Calculated properties

When Al incorporated on the Si sublattice paired with Al incorporated on the Si sublattice in sinoite (Si2N2O) (charge 0, spin 1, about C1 symmetry, nucleus: N with 2 Si at 1.76 to 1.77 Å and 1 Al at 1.89 Å, 2.91 Å from the atom with the most spin) is calculated with r²SCAN on HSE06 geometries (remark: in a test radical the isotropic part was over 25% off the all-electron value), the isotropic hyperfine parameter A_iso of ¹⁴N is 17.8 MHz and the dipolar hyperfine coupling T of ¹⁴N (A∥ = A_iso + 2T) is 14.9 MHz. We ran r²SCAN on HSE06 geometries on O incorporated on the N sublattice paired with a B vacancy in h-BN in #194 (at the measured lattice, charge 0, spin 1, about C2v symmetry, nucleus: N with 3 B at 1.44 to 1.45 Å, 2.37 Å from the atom with the most spin, mean of 2 alike) (remark: in a test radical the isotropic part was over 25% off the all-electron value) and found that its isotropic hyperfine parameter A_iso of ¹⁴N is 7.45 MHz and its dipolar hyperfine coupling T of ¹⁴N (A∥ = A_iso + 2T) is 1.54 MHz.